We ran DFT (LDA) on MnIr3 in P4/mmm, no. 123 (+0.75% (110) biaxial strain) (remark: not the ground state) and found that its total magnetic moment per atom is 0.00 μ_B/atom.

When CrHfAs2 in P-3m1, no. 164 (+2% biaxial strain in (0001), no Poisson relaxation) is calculated with DFT-PBEsol, the total magnetic moment per atom is 0.00 μ_B/atom.

We ran HISS on HfV2S2Se3Te in Cm, no. 8 and found that its total magnetic moment per atom is 0.28 μ_B/atom.

We ran r²SCAN+rVV10 on La2CoNiO6 in R-3, no. 148 and found that its total magnetic moment per atom is 0.30 μ_B/atom.

We ran HSEsol on TaCo in Pm-3m, no. 221 (remark: not the ground state) and found that its total magnetic moment per atom is 0.96 μ_B/atom.

When MoN2F4 in P-1, no. 2 (external pressure of 4 GPa) is calculated with DFT-HSE06, the total magnetic moment per atom is 0.29 μ_B/atom.

When CoAlGe in P4/nmm, no. 129 is calculated with r²SCAN+rVV10, the total magnetic moment per atom is 0.19 μ_B/atom.

We ran SCAN+rVV10 on RuCo2Ni2 in R-3m, no. 166 (+0.8% (0001) biaxial strain) and found that its total magnetic moment per atom is 0.99 μ_B/atom.

When NbMnIrNi in Pmmm, no. 47 is calculated with DFT-PBEsol, the total magnetic moment per atom is 0.41 μ_B/atom.

We ran TPSS on TaRuFe4 in F-43m and found that its total magnetic moment per atom is 1.35 μ_B/atom.

We ran revPBE0 on AgScMnCl6 in P312 (on the lattice of KScMnCl6) and found that its total magnetic moment per atom is 0.56 μ_B/atom.

We ran PBEsol+SOC on MnFePdGa in F-43m, no. 216 and found that its total magnetic moment per atom is 1.02 μ_B/atom.

When Ge2NiCl6 in P-3, no. 147 is calculated with r²SCAN+SOC, the total magnetic moment per atom is 0.22 μ_B/atom.

When LiFeF4 in I-4, no. 82 is calculated with PBEsol+SOC, the total magnetic moment per atom is 0.83 μ_B/atom.

When FeCo2NiN in P4/mmm, no. 123 (constrained to the FeCo2PdN lattice) is calculated with DFT-PBEsol, the total magnetic moment per atom is 1.22 μ_B/atom.

We ran DFT-r2SCAN on Co5Al4Si in P4/mmm, no. 123 and found that its total magnetic moment per atom is 0.17 μ_B/atom.

We ran rVV10 on Mn4S3Te in Cm (on the lattice of Cd4S3Te) and found that its total magnetic moment per atom is 2.50 μ_B/atom.

When PbSc2RuO6 in R3 (+1% biaxial strain in the (0001) plane) is calculated with DFT-PBEsol, the total magnetic moment per atom is 0.20 μ_B/atom.

When Rb2VCl3F in Immm, no. 71 (+2.4% uniaxial deformation along [001]) is calculated with DFT (LDA) (remark: not the ground state), the total magnetic moment per atom is 0.43 μ_B/atom.

When NbVS3Te in P3m1, no. 156 is calculated with DFT (LDA), the total magnetic moment per atom is 0.08 μ_B/atom.

When CuC2N2O2 in P-1, no. 2 is calculated with optB86b-vdW+SOC (remark: not the ground state), the total magnetic moment per atom is 0.01 μ_B/atom.

We ran DFT-PBEsol on ZnIrF6 in R-3 and found that its total magnetic moment per atom is 0.12 μ_B/atom.

When MnIr3Al2 in P-3m1, no. 164 is calculated with DFT-r2SCAN, the total magnetic moment per atom is 0.71 μ_B/atom.

When Ni5Pb in R32, no. 155 is calculated with AM05, the total magnetic moment per atom is 0.09 μ_B/atom.